Calculated properties

r2SCAN predicts that Rh$_2$PtTi$_2$Al$_2$ (space group P2$_1$/m, No. 11) ((2,2) superlattice) has a mean interatomic distance between aluminum and its 11 nearest neighbouring atoms of 2.765 Å and a mean interatomic distance between titanium and its 11 nearest neighbouring atoms of 2.816 Å.